Ba2EuReO6 [I4/m] by DFT (r2SCAN) → formation energy per atom -2.76 eV per atom
RbK2AgO [P4/mmm] by r²SCAN with spin–orbit coupling → spin splitting of the valence band 0.00 meV, valence-band spin-splitting constant 0.00 eV Å, conduction band spin-splitting energy 0.00 meV, conduction band spin splitting parameter α_c 0.00 eV Å